Relaxed structures from a DFT study of Cu on Si's site at the C core of the basal 90° Shockley partial in SiC (P63mc)

They can include metastable forms and reference structures, such as a clean host or a free molecule. Learned potentials proposed many of the starting structures, and made any amorphous part.

The defect in the dipole's cell (C448CuSi447, charge -1), relaxed in r2SCAN:
896
Lattice="19.5304 -20.1947 -1.4829 17.7455 20.1947 1.5496 0 0 12.3107" pbc="T T T"
C 6.935 -2.955 -0.159
Si 5.317 -2.25 -0.122
C 19.103 -17.97 -0.042
Si 20.904 -17.348 -0.044
C 20.984 -15.452 -0.018
C 15.689 -15.424 -0.017
Si 17.463 -14.801 -0.013
Si 22.778 -14.83 -0.012
C 17.498 -12.907 0.011
C 22.815 -12.923 0.017
Si 15.735 -12.274 0.015
Si 21.042 -12.288 0.017
Si 26.389 -12.317 0.041
C 10.427 -10.414 0.031
C 15.735 -10.395 0.036
C 21.052 -10.392 0.039
C 26.399 -10.397 0.049
Si 13.96 -9.774 0.039
Si 19.271 -9.76 0.042
Si 24.619 -9.749 0.047
C 8.646 -7.949 0.012
C 29.971 -7.825 0.05
C 31.81 -5.317 0.025
Si 6.927 -4.795 -0.011
Si 28.178 -4.576 0.035
C 33.733 -2.811 -0.012
C 28.168 -2.601 0
Si 31.966 -2.15 -0.026
C 13.939 -7.897 0.061
C 19.25 -7.864 0.064
C 24.615 -7.831 0.065
Si 10.411 -7.335 0.055
Si 15.693 -7.256 0.068
Si 21.021 -7.231 0.068
Si 26.398 -7.178 0.065
C 10.397 -5.483 0.091
C 15.643 -5.374 0.094
C 20.968 -5.34 0.091
C 26.383 -5.257 0.081
Si 12.124 -4.804 0.102
Si 17.389 -4.727 0.097
Si 22.737 -4.694 0.097
C 12.062 -2.927 0.147
C 17.278 -2.835 0.121
C 22.621 -2.8 0.128
Si 15.479 -2.218 0.132
Si 20.793 -2.187 0.123
Si 26.225 -2.076 0.133
C 20.578 -0.304 0.142
Si 18.771 0.322 0.133
Si 10.274 -2.378 0.201
C 15.26 -0.332 0.156
Si 13.43 0.277 0.2
Si 24.048 0.369 0.198
C 25.842 -0.221 0.302
C 9.95 -0.527 0.41
C 8.435 -0.522 0.934
C 29.62 -0.195 1.301
Si 4.769 0.282 1.349
C 4.426 -2.886 1.436
Si 2.714 -2.219 1.445
C 2.932 -0.321 1.4
Si 31.411 0.386 1.422
C 4.941 2.179 1.418
Si 6.784 2.756 1.421
Si 18.246 -17.333 1.5
C 23.658 -15.475 1.522
C 18.328 -15.441 1.522
Si 14.833 -14.775 1.526
Si 20.111 -14.813 1.525
C 14.856 -12.893 1.55
Si 7.767 -7.338 1.542
C 7.773 -5.489 1.532
C 30.997 -2.759 1.527
Cu 7.815 -2.267 1.513
Si 34.668 -2.186 1.52
Si 29.208 -2.051 1.498
C 34.878 -0.291 1.483
Si 36.684 0.332 1.493
C 31.586 2.275 1.496
Si 33.361 2.882 1.507
Si 28.166 3.021 1.525
C 6.822 4.672 1.484
C 28.179 4.869 1.542
Si 29.948 5.453 1.539
C 12.206 9.779 1.549
Si 10.429 10.438 1.541
Si 15.776 10.408 1.55
C 15.798 12.309 1.528
C 21.098 12.283 1.534
Si 17.583 12.932 1.526
Si 22.873 12.896 1.539
Si 12.241 12.975 1.526
C 17.64 14.824 1.502
C 22.905 14.765 1.514
Si 14.098 15.485 1.5
Si 19.434 15.452 1.498
C 19.546 17.349 1.462
Si 17.808 17.995 1.464
C 20.15 -12.913 1.551
C 25.488 -12.948 1.571
Si 13.09 -12.268 1.553
Si 18.382 -12.283 1.554
Si 23.713 -12.298 1.562
C 13.086 -10.403 1.573
C 18.388 -10.394 1.576
C 23.725 -10.39 1.581
Si 11.31 -9.8 1.572
Si 16.612 -9.763 1.58
Si 21.942 -9.756 1.583
Si 27.291 -9.748 1.591
C 11.299 -7.94 1.587
C 16.587 -7.874 1.603
C 21.927 -7.851 1.603
C 27.295 -7.819 1.6
Si 13.049 -7.29 1.602
Si 18.35 -7.242 1.607
Si 23.706 -7.211 1.607
Si 29.079 -7.171 1.588
C 13.015 -5.419 1.632
C 18.295 -5.355 1.631
C 23.665 -5.311 1.629
C 29.091 -5.236 1.575
Si 9.52 -4.864 1.644
Si 14.747 -4.749 1.638
Si 20.052 -4.714 1.635
Si 30.923 -4.66 1.561
Si 25.444 -4.646 1.631
C 10.518 2.09 1.641
C 21.25 2.229 1.649
C 26.431 2.389 1.64
Si 12.306 2.77 1.645
Si 17.702 2.837 1.642
Si 22.988 2.877 1.648
C 12.24 4.675 1.601
C 17.616 4.726 1.612
C 22.922 4.76 1.613
Si 8.628 5.283 1.554
Si 14.022 5.332 1.603
Si 19.38 5.365 1.609
Si 24.664 5.432 1.599
C 8.636 7.219 1.55
C 13.993 7.241 1.578
C 19.339 7.256 1.584
C 24.643 7.3 1.581
C 29.953 7.321 1.561
Si 12.204 7.864 1.567
Si 17.559 7.88 1.579
Si 22.869 7.896 1.582
Si 28.179 7.925 1.567
C 17.549 9.77 1.557
C 22.856 9.765 1.565
Si 21.089 10.399 1.558
Si 26.396 10.387 1.572
C 14.652 -2.857 1.668
C 19.935 -2.821 1.659
C 25.351 -2.746 1.669
Si 12.858 -2.264 1.693
Si 18.125 -2.202 1.66
Si 23.487 -2.157 1.671
C 17.923 -0.316 1.674
C 23.22 -0.279 1.723
Si 16.108 0.308 1.686
Si 21.419 0.338 1.685
C 15.941 2.202 1.652
C 9.601 -3.036 1.753
C 12.59 -0.377 1.77
Si 10.723 0.187 1.885
Si 26.624 0.544 1.884
Si 7.517 0.148 2.694
Si 28.832 0.549 2.805
Si 5.369 -2.294 2.942
C 5.632 -0.385 2.851
Si 2.077 0.316 2.947
C 7.697 2.082 2.941
C 19.103 -17.97 3.035
Si 20.903 -17.348 3.032
C 32.235 -0.263 2.974
Si 34.035 0.349 3.017
C 2.242 2.211 2.972
C 34.205 2.24 3.044
C 29.009 2.395 3.042
Si 4.06 2.819 2.963
Si 30.767 2.944 3.043
Si 5.932 5.326 3.024
C 14.973 14.841 3.042
C 20.282 14.803 3.043
Si 22.07 15.415 3.041
Si 16.777 15.465 3.037
C 16.89 17.363 3.009
C 20.984 -15.452 3.059
C 15.689 -15.424 3.06
Si 17.463 -14.801 3.065
Si 22.778 -14.83 3.064
C 17.498 -12.907 3.089
C 22.814 -12.923 3.094
Si 15.735 -12.274 3.092
Si 21.042 -12.288 3.094
Si 26.389 -12.317 3.117
C 10.429 -10.415 3.108
C 15.735 -10.395 3.114
C 21.051 -10.392 3.117
C 26.399 -10.397 3.126
Si 13.961 -9.775 3.116
Si 19.271 -9.76 3.12
Si 24.619 -9.749 3.125
C 8.647 -7.954 3.09
C 13.939 -7.898 3.138
C 19.25 -7.864 3.142
C 24.615 -7.831 3.142
C 29.972 -7.825 3.127
Si 10.416 -7.349 3.126
Si 15.693 -7.256 3.145
Si 21.021 -7.231 3.146
Si 26.398 -7.178 3.143
C 31.81 -5.317 3.103
Si 6.924 -4.892 3.074
Si 28.178 -4.575 3.113
C 6.986 -3.096 3.079
C 33.732 -2.811 3.066
C 28.168 -2.601 3.078
Si 31.966 -2.15 3.051
Si 9.548 2.685 3.128
C 9.529 4.625 3.112
C 14.938 4.711 3.149
C 25.546 4.831 3.138
C 30.812 4.817 3.072
Si 11.321 5.295 3.13
Si 16.711 5.353 3.146
Si 22.031 5.381 3.147
Si 27.301 5.467 3.092
C 11.311 7.221 3.108
C 16.672 7.252 3.121
C 21.996 7.266 3.124
C 27.295 7.326 3.103
Si 9.53 7.864 3.091
Si 14.885 7.873 3.114
Si 20.22 7.883 3.12
Si 25.52 7.914 3.116
C 9.536 9.789 3.08
C 14.882 9.773 3.092
C 20.206 9.764 3.098
C 25.511 9.772 3.111
Si 13.105 10.417 3.085
Si 18.438 10.403 3.092
Si 23.738 10.388 3.101
C 13.125 12.329 3.068
C 18.454 12.297 3.069
C 23.739 12.257 3.082
Si 14.919 12.945 3.064
Si 20.233 12.917 3.068
C 10.411 -5.506 3.159
C 15.644 -5.374 3.171
C 20.968 -5.34 3.169
C 26.382 -5.257 3.158
Si 12.135 -4.811 3.179
Si 17.39 -4.727 3.174
Si 22.736 -4.694 3.175
C 12.109 -2.931 3.24
C 17.279 -2.835 3.198
C 22.621 -2.8 3.205
Si 15.481 -2.219 3.21
Si 20.793 -2.188 3.201
Si 26.225 -2.076 3.211
C 15.262 -0.333 3.236
C 20.578 -0.304 3.22
Si 18.771 0.322 3.211
C 13.249 2.172 3.199
C 18.607 2.215 3.186
C 23.868 2.259 3.193
Si 15.021 2.818 3.185
Si 20.358 2.851 3.182
Si 25.57 2.97 3.177
C 20.277 4.736 3.153
Si 10.34 -2.396 3.267
Si 13.433 0.277 3.281
Si 24.048 0.369 3.276
C 25.842 -0.221 3.38
C 9.909 -0.566 3.532
C 8.32 -0.585 4.149
C 29.62 -0.195 4.379
Si 4.771 0.273 4.419
C 4.434 -2.882 4.515
Si 7.897 -2.432 4.506
Si 2.717 -2.219 4.517
C 2.933 -0.322 4.476
Si 31.411 0.387 4.499
C 4.943 2.173 4.49
Si 6.785 2.75 4.493
C 19.548 17.346 4.541
Si 17.81 17.994 4.542
C 18.005 19.891 4.513
Si 18.246 -17.333 4.577
C 23.658 -15.475 4.597
C 18.328 -15.441 4.599
Si 14.833 -14.776 4.604
Si 20.111 -14.813 4.602
C 14.857 -12.894 4.628
C 20.15 -12.913 4.628
C 25.488 -12.947 4.647
Si 13.091 -12.27 4.631
Si 18.382 -12.283 4.632
Si 23.713 -12.297 4.639
Si 7.771 -7.363 4.63
C 7.787 -5.524 4.624
Si 30.923 -4.66 4.638
C 30.996 -2.759 4.604
Si 34.668 -2.185 4.598
Si 29.207 -2.051 4.576
C 34.878 -0.291 4.561
Si 36.684 0.332 4.57
C 31.586 2.275 4.573
Si 33.36 2.882 4.585
Si 28.166 3.021 4.603
C 6.822 4.668 4.558
C 28.179 4.868 4.62
Si 8.627 5.283 4.631
Si 29.948 5.452 4.617
C 8.636 7.218 4.628
C 29.954 7.32 4.639
Si 12.204 7.864 4.645
Si 28.18 7.924 4.644
C 12.206 9.778 4.626
C 17.55 9.77 4.635
C 22.855 9.763 4.643
Si 10.429 10.438 4.618
Si 15.776 10.407 4.628
Si 21.086 10.392 4.635
Si 26.397 10.382 4.648
C 15.798 12.309 4.606
C 21.092 12.272 4.612
Si 17.584 12.931 4.604
Si 22.864 12.875 4.615
Si 12.241 12.975 4.604
C 22.892 14.734 4.591
C 17.64 14.823 4.581
Si 19.434 15.45 4.576
Si 14.098 15.485 4.578
C 13.087 -10.405 4.651
C 18.387 -10.394 4.654
C 23.725 -10.39 4.658
Si 11.311 -9.804 4.651
Si 16.612 -9.763 4.657
Si 21.942 -9.756 4.66
Si 27.291 -9.748 4.669
C 11.301 -7.945 4.666
C 16.587 -7.874 4.68
C 21.927 -7.851 4.681
C 27.295 -7.819 4.678
Si 13.051 -7.295 4.68
Si 18.35 -7.242 4.685
Si 23.706 -7.21 4.685
Si 29.078 -7.171 4.665
C 13.02 -5.424 4.711
C 18.295 -5.355 4.709
C 23.665 -5.311 4.706
C 29.091 -5.236 4.653
Si 9.543 -4.92 4.697
Si 14.751 -4.751 4.717
Si 20.052 -4.714 4.713
Si 25.444 -4.646 4.709
C 19.936 -2.821 4.737
C 25.351 -2.746 4.747
Si 18.126 -2.202 4.739
Si 23.487 -2.157 4.749
C 10.517 2.091 4.721
C 15.941 2.202 4.73
C 21.25 2.229 4.726
C 26.431 2.389 4.717
Si 12.307 2.77 4.723
Si 17.702 2.837 4.72
Si 22.988 2.876 4.725
C 12.24 4.674 4.679
C 17.616 4.726 4.69
C 22.922 4.76 4.691
Si 14.022 5.332 4.68
Si 19.38 5.365 4.687
Si 24.664 5.431 4.676
C 13.993 7.24 4.655
C 19.34 7.256 4.663
C 24.643 7.299 4.659
Si 17.559 7.879 4.657
Si 22.869 7.894 4.659
C 9.573 -3.091 4.772
C 14.664 -2.858 4.753
Si 12.88 -2.26 4.777
C 12.586 -0.374 4.847
C 17.924 -0.316 4.752
C 23.22 -0.28 4.801
Si 16.109 0.308 4.765
Si 21.42 0.338 4.763
Si 10.71 0.19 4.968
Si 26.624 0.544 4.962
Si 7.495 0.189 5.795
C 5.622 -0.368 5.937
Si 28.832 0.549 5.883
Si 5.34 -2.266 6.037
Si 2.076 0.317 6.023
C 7.689 2.098 6.026
C 2.242 2.211 6.048
Si 4.06 2.818 6.037
C 19.103 -17.969 6.112
Si 20.903 -17.347 6.109
C 20.984 -15.451 6.136
C 15.689 -15.424 6.138
Si 17.463 -14.801 6.143
Si 22.777 -14.829 6.141
Si 6.938 -4.858 6.132
C 7.018 -2.987 6.082
C 33.731 -2.811 6.142
Si 31.965 -2.149 6.129
C 32.235 -0.262 6.052
Si 34.035 0.349 6.094
C 34.205 2.24 6.121
C 29.009 2.395 6.12
Si 30.767 2.944 6.12
C 30.812 4.817 6.149
Si 5.932 5.327 6.099
C 13.125 12.329 6.145
C 18.455 12.298 6.147
Si 14.919 12.945 6.141
Si 20.233 12.917 6.145
C 14.973 14.841 6.12
C 20.285 14.804 6.121
Si 22.072 15.417 6.116
Si 16.777 15.465 6.115
C 16.891 17.363 6.086
C 17.499 -12.908 6.167
C 22.814 -12.922 6.171
Si 15.736 -12.275 6.17
Si 21.041 -12.288 6.172
Si 26.389 -12.316 6.194
C 10.43 -10.417 6.187
C 15.735 -10.396 6.192
C 21.051 -10.391 6.194
C 26.398 -10.396 6.203
Si 13.961 -9.776 6.195
Si 19.271 -9.76 6.197
Si 24.619 -9.749 6.202
C 8.65 -7.962 6.176
C 13.94 -7.899 6.217
C 19.249 -7.864 6.22
C 24.615 -7.831 6.22
C 29.971 -7.824 6.205
Si 10.419 -7.355 6.207
Si 15.694 -7.257 6.224
Si 21.021 -7.231 6.224
Si 26.398 -7.178 6.22
C 10.414 -5.509 6.237
C 20.968 -5.34 6.247
C 26.382 -5.257 6.236
C 31.81 -5.317 6.18
Si 28.178 -4.576 6.19
C 28.168 -2.601 6.156
Si 9.547 2.69 6.208
C 9.528 4.627 6.19
C 14.938 4.711 6.226
C 20.277 4.737 6.231
C 25.546 4.831 6.216
Si 11.321 5.296 6.207
Si 16.711 5.353 6.223
Si 22.031 5.381 6.225
Si 27.301 5.467 6.17
C 11.31 7.221 6.186
C 16.672 7.252 6.199
C 21.996 7.266 6.203
C 27.296 7.326 6.181
Si 9.53 7.864 6.168
Si 14.885 7.873 6.192
Si 20.22 7.882 6.199
Si 25.52 7.913 6.194
C 9.536 9.789 6.158
C 14.882 9.773 6.17
C 20.206 9.764 6.179
C 25.512 9.77 6.19
Si 13.105 10.417 6.162
Si 18.438 10.403 6.17
Si 23.737 10.383 6.181
C 23.738 12.251 6.162
C 15.645 -5.375 6.251
Si 12.138 -4.817 6.254
Si 17.391 -4.727 6.253
Si 22.737 -4.694 6.252
C 12.091 -2.932 6.303
C 17.283 -2.835 6.279
C 22.621 -2.8 6.283
Si 10.324 -2.408 6.327
Si 15.487 -2.218 6.291
Si 20.793 -2.188 6.279
Si 26.225 -2.076 6.288
C 15.261 -0.332 6.313
C 20.579 -0.304 6.298
Si 18.772 0.322 6.288
C 13.25 2.173 6.277
C 18.608 2.215 6.263
C 23.868 2.259 6.271
Si 15.021 2.818 6.263
Si 20.358 2.851 6.26
Si 25.57 2.97 6.255
Si 13.431 0.28 6.358
Si 24.048 0.369 6.353
C 25.842 -0.221 6.458
C 9.903 -0.57 6.601
C 8.314 -0.558 7.233
C 29.62 -0.195 7.457
Si 4.762 0.286 7.503
C 4.433 -2.876 7.592
Si 7.89 -2.393 7.598
Si 2.712 -2.216 7.596
C 2.929 -0.319 7.555
C 34.877 -0.291 7.638
Si 36.683 0.333 7.647
Si 31.411 0.387 7.577
C 4.939 2.182 7.569
Si 6.781 2.765 7.573
C 6.82 4.677 7.637
C 19.55 17.348 7.616
Si 17.81 17.994 7.618
C 18.005 19.891 7.59
Si 18.246 -17.333 7.655
C 23.657 -15.47 7.675
C 18.328 -15.441 7.677
Si 14.833 -14.776 7.682
Si 20.111 -14.813 7.68
C 14.856 -12.893 7.705
C 20.151 -12.913 7.706
C 25.488 -12.944 7.725
Si 13.091 -12.269 7.709
Si 18.383 -12.283 7.709
Si 23.712 -12.296 7.717
C 13.087 -10.404 7.729
C 18.388 -10.394 7.732
C 23.724 -10.389 7.736
Si 11.311 -9.803 7.73
Si 16.612 -9.763 7.735
Si 21.941 -9.755 7.738
Si 27.291 -9.748 7.746
C 11.301 -7.943 7.747
Si 7.767 -7.347 7.704
Si 29.078 -7.171 7.743
C 7.779 -5.495 7.691
C 29.091 -5.236 7.731
Si 30.923 -4.66 7.716
C 30.996 -2.759 7.682
Si 34.666 -2.185 7.674
Si 29.208 -2.051 7.654
C 31.586 2.275 7.651
Si 33.361 2.882 7.663
Si 28.166 3.021 7.681
C 28.179 4.869 7.698
Si 8.627 5.287 7.709
Si 29.949 5.452 7.694
C 8.636 7.221 7.706
C 13.992 7.241 7.733
C 19.34 7.257 7.741
C 24.643 7.3 7.737
C 29.955 7.32 7.717
Si 12.204 7.864 7.723
Si 17.559 7.88 7.735
Si 22.869 7.894 7.738
Si 28.18 7.922 7.722
C 12.206 9.779 7.704
C 17.55 9.77 7.713
C 22.856 9.763 7.723
Si 10.429 10.438 7.696
Si 15.776 10.408 7.705
Si 21.089 10.397 7.713
Si 26.398 10.377 7.731
C 15.798 12.31 7.684
C 21.098 12.281 7.69
Si 17.584 12.932 7.681
Si 22.872 12.887 7.693
Si 12.241 12.975 7.681
C 17.641 14.824 7.658
C 22.907 14.759 7.668
Si 14.097 15.485 7.655
Si 19.435 15.451 7.653
C 16.587 -7.875 7.759
C 21.927 -7.851 7.759
C 27.295 -7.819 7.755
Si 13.051 -7.294 7.759
Si 18.35 -7.242 7.763
Si 23.706 -7.21 7.763
C 13.019 -5.422 7.79
C 18.295 -5.355 7.787
C 23.665 -5.311 7.784
Si 9.54 -4.912 7.774
Si 14.75 -4.75 7.795
Si 20.053 -4.714 7.791
Si 25.444 -4.646 7.786
C 9.56 -3.082 7.839
C 14.655 -2.858 7.827
C 19.936 -2.821 7.816
C 25.351 -2.746 7.825
Si 18.127 -2.202 7.818
Si 23.487 -2.157 7.826
C 17.925 -0.316 7.829
Si 16.111 0.309 7.842
Si 21.42 0.338 7.841
C 10.514 2.088 7.795
C 15.942 2.203 7.807
C 21.251 2.229 7.804
C 26.431 2.389 7.795
Si 12.306 2.769 7.801
Si 17.703 2.837 7.798
Si 22.988 2.877 7.803
C 12.239 4.674 7.757
C 17.617 4.726 7.768
C 22.922 4.76 7.768
Si 14.022 5.332 7.758
Si 19.38 5.365 7.765
Si 24.664 5.431 7.754
Si 12.867 -2.259 7.85
C 12.583 -0.375 7.921
C 23.22 -0.279 7.879
Si 10.707 0.185 8.043
Si 26.624 0.544 8.04
Si 7.492 0.209 8.87
C 5.617 -0.358 9.015
Si 28.833 0.549 8.961
C 7.008 -2.971 9.139
Si 5.328 -2.256 9.123
C 32.235 -0.262 9.129
Si 2.072 0.321 9.102
C 7.686 2.111 9.102
C 2.24 2.214 9.125
Si 4.057 2.825 9.116
C 19.103 -17.97 9.191
Si 20.904 -17.348 9.189
C 20.984 -15.452 9.215
C 15.689 -15.424 9.216
Si 17.463 -14.801 9.22
Si 22.778 -14.829 9.221
C 17.499 -12.908 9.244
C 22.815 -12.922 9.25
Si 15.735 -12.274 9.248
Si 21.042 -12.288 9.25
Si 6.935 -4.84 9.213
C 33.732 -2.811 9.221
C 28.168 -2.601 9.233
Si 31.966 -2.149 9.207
Si 34.035 0.349 9.172
C 34.205 2.24 9.199
C 29.009 2.395 9.198
Si 30.768 2.944 9.198
C 30.812 4.817 9.228
Si 5.93 5.333 9.177
Si 27.301 5.468 9.248
Si 9.53 7.865 9.246
C 9.536 9.79 9.235
C 14.881 9.773 9.247
Si 13.104 10.417 9.24
Si 18.438 10.404 9.248
C 13.125 12.329 9.223
C 18.456 12.299 9.224
C 23.739 12.259 9.239
Si 14.919 12.945 9.219
Si 20.235 12.92 9.224
C 14.972 14.841 9.197
C 20.287 14.807 9.198
Si 22.072 15.423 9.196
Si 16.776 15.465 9.192
C 16.887 17.363 9.161
Si 26.389 -12.316 9.273
C 10.428 -10.413 9.266
C 15.735 -10.395 9.27
C 21.052 -10.392 9.272
C 26.398 -10.396 9.282
Si 13.961 -9.775 9.273
Si 19.271 -9.76 9.275
Si 24.619 -9.749 9.28
C 8.645 -7.948 9.251
C 13.939 -7.898 9.296
C 19.25 -7.864 9.298
C 24.615 -7.831 9.298
C 29.971 -7.824 9.283
Si 10.415 -7.346 9.286
Si 15.693 -7.256 9.302
Si 21.021 -7.231 9.302
Si 26.398 -7.178 9.298
C 10.407 -5.499 9.316
C 15.643 -5.374 9.329
C 20.968 -5.34 9.325
C 26.382 -5.257 9.314
C 31.81 -5.317 9.258
Si 12.133 -4.814 9.333
Si 17.39 -4.727 9.331
Si 22.737 -4.694 9.33
Si 28.178 -4.575 9.268
C 18.608 2.215 9.341
C 23.868 2.259 9.348
Si 9.547 2.694 9.284
Si 15.021 2.818 9.34
Si 20.358 2.851 9.338
Si 25.57 2.971 9.332
C 9.529 4.63 9.266
C 14.938 4.711 9.304
C 20.277 4.737 9.309
C 25.546 4.831 9.294
Si 11.321 5.297 9.285
Si 16.711 5.354 9.301
Si 22.031 5.382 9.303
C 11.311 7.222 9.263
C 16.672 7.252 9.276
C 21.996 7.266 9.281
C 27.295 7.327 9.26
Si 14.885 7.873 9.269
Si 20.22 7.884 9.276
Si 25.519 7.914 9.273
C 20.207 9.767 9.256
C 25.51 9.771 9.269
Si 23.738 10.388 9.259
C 12.081 -2.93 9.378
C 17.279 -2.835 9.355
C 22.622 -2.8 9.361
Si 10.314 -2.401 9.41
Si 15.48 -2.218 9.368
Si 20.794 -2.187 9.357
Si 26.225 -2.076 9.366
C 15.263 -0.332 9.388
C 20.579 -0.304 9.375
Si 13.435 0.278 9.432
Si 18.772 0.323 9.366
Si 24.048 0.369 9.431
C 13.25 2.173 9.352
C 25.842 -0.221 9.536
C 9.905 -0.561 9.672
C 8.321 -0.55 10.286
C 29.62 -0.195 10.535
C 2.923 -0.315 10.632
Si 4.757 0.295 10.582
C 4.937 2.19 10.645
Si 6.777 2.774 10.65
Si 18.246 -17.333 10.733
C 4.401 -2.867 10.658
Si 7.868 -2.378 10.687
Si 2.696 -2.212 10.668
Si 29.208 -2.051 10.732
C 34.877 -0.291 10.716
Si 36.683 0.332 10.726
Si 31.411 0.387 10.655
C 31.586 2.275 10.729
Si 33.361 2.882 10.741
C 6.819 4.683 10.714
C 17.64 14.824 10.735
C 22.906 14.768 10.748
Si 14.097 15.485 10.733
Si 19.433 15.453 10.731
C 19.538 17.35 10.688
Si 17.803 17.995 10.693
C 18.002 19.892 10.667
C 23.658 -15.472 10.755
C 18.328 -15.441 10.755
Si 14.833 -14.775 10.759
Si 20.111 -14.813 10.758
C 14.856 -12.892 10.783
C 20.151 -12.913 10.784
C 25.488 -12.946 10.804
Si 13.09 -12.268 10.787
Si 18.383 -12.283 10.787
Si 23.713 -12.297 10.795
C 13.085 -10.402 10.807
C 18.388 -10.394 10.81
C 23.725 -10.39 10.814
Si 11.309 -9.797 10.809
Si 16.612 -9.763 10.813
Si 21.942 -9.756 10.816
Si 27.291 -9.748 10.824
C 11.297 -7.935 10.826
C 16.587 -7.874 10.836
C 21.927 -7.851 10.837
C 27.295 -7.819 10.833
Si 7.764 -7.333 10.783
Si 13.049 -7.29 10.838
Si 18.35 -7.242 10.84
Si 23.706 -7.21 10.84
Si 29.078 -7.171 10.821
C 7.773 -5.481 10.772
C 29.091 -5.236 10.808
Si 30.923 -4.66 10.794
C 30.997 -2.759 10.76
Si 34.667 -2.185 10.753
Si 28.167 3.021 10.759
C 12.24 4.676 10.834
C 17.616 4.726 10.846
C 22.922 4.76 10.846
C 28.179 4.869 10.775
Si 8.628 5.287 10.787
Si 14.022 5.333 10.836
Si 19.38 5.365 10.842
Si 24.664 5.432 10.832
Si 29.948 5.453 10.772
C 8.636 7.221 10.783
C 13.993 7.241 10.811
C 19.34 7.257 10.818
C 24.643 7.3 10.815
C 29.953 7.321 10.795
Si 12.204 7.865 10.8
Si 17.559 7.88 10.812
Si 22.869 7.896 10.816
Si 28.179 7.926 10.8
C 12.206 9.779 10.781
C 17.55 9.771 10.79
C 22.856 9.766 10.8
Si 10.429 10.438 10.774
Si 15.776 10.408 10.783
Si 21.089 10.399 10.791
Si 26.395 10.386 10.807
C 15.798 12.31 10.761
C 21.099 12.284 10.768
Si 17.584 12.932 10.759
Si 22.872 12.894 10.773
Si 12.241 12.975 10.759
C 13.014 -5.419 10.869
C 18.295 -5.355 10.864
C 23.665 -5.311 10.862
Si 9.53 -4.894 10.859
Si 14.746 -4.749 10.873
Si 20.052 -4.714 10.868
Si 25.444 -4.646 10.864
C 9.544 -3.064 10.922
C 14.649 -2.857 10.904
C 19.935 -2.821 10.892
C 25.351 -2.746 10.902
Si 12.856 -2.261 10.93
Si 18.125 -2.201 10.894
Si 23.487 -2.157 10.904
C 17.924 -0.316 10.907
Si 16.109 0.309 10.919
Si 21.42 0.338 10.918
C 10.518 2.094 10.867
C 15.941 2.203 10.885
C 21.25 2.229 10.882
C 26.431 2.389 10.873
Si 12.307 2.772 10.876
Si 17.702 2.837 10.875
Si 22.988 2.877 10.881
C 12.593 -0.374 10.992
C 23.22 -0.28 10.956
Si 10.731 0.192 11.109
Si 26.624 0.544 11.117
Si 7.495 0.214 11.908
Si 28.833 0.549 12.038
C 5.616 -0.348 12.087
C 32.236 -0.262 12.207
Si 2.074 0.318 12.183
C 7.685 2.12 12.174
C 2.241 2.213 12.206
Si 4.059 2.822 12.198
C 16.89 17.363 12.241
Si 34.036 0.349 12.25
C 34.205 2.24 12.277
C 29.009 2.395 12.275
Si 30.768 2.944 12.276
C 9.53 4.629 12.344
C 30.812 4.817 12.305
Si 5.932 5.329 12.258
Si 27.301 5.468 12.326
C 11.311 7.222 12.341
C 27.295 7.327 12.337
Si 9.531 7.865 12.324
Si 14.885 7.873 12.347
Si 25.519 7.915 12.35
C 9.536 9.789 12.313
C 14.881 9.773 12.325
C 20.207 9.767 12.333
C 25.51 9.774 12.345
Si 13.105 10.417 12.318
Si 18.438 10.405 12.325
Si 23.738 10.391 12.336
C 13.125 12.329 12.301
C 18.456 12.299 12.302
C 23.738 12.262 12.316
Si 14.919 12.945 12.296
Si 20.235 12.921 12.302
C 14.972 14.841 12.275
C 20.285 14.808 12.275
Si 22.068 15.433 12.277
Si 16.777 15.465 12.27
C 13.249 2.172 12.43
C 18.607 2.215 12.419
C 23.868 2.259 12.426
Si 9.549 2.691 12.36
Si 15.02 2.818 12.417
Si 20.358 2.851 12.415
Si 25.57 2.971 12.41
C 14.938 4.711 12.381
C 20.277 4.737 12.386
C 25.546 4.831 12.371
Si 11.322 5.297 12.363
Si 16.71 5.353 12.379
Si 22.031 5.382 12.381
C 16.672 7.252 12.354
C 21.996 7.266 12.358
Si 20.22 7.884 12.354
C 18.004 19.891 13.747
